Computed values

| Formula | Symmetry | Functional | Remark | Energy of mixing from Pt3Ga and Pt3Sn in the Pm-3m structure [meV/atom] |
|---|---|---|---|---|
| Pt9Ga2Sn | P-3m1 | revPBE | doubtful: it includes the strain energy of another functional's geometry | -0.784 |